Computed values

Si-site Sb at the symmetric tilt grain boundary with (114) boundary plane and [1-10] tilt axis in C11b WSi₂ (segregation site: most open Si, boundary area per solute atom = 0.82 nm²) was studied in DFT-r2SCAN (remark: not checked against measurements), where its segregation energy relative to a substitutional site in bulk WSi₂ (negative = favorable segregation) equals -0.93 eV.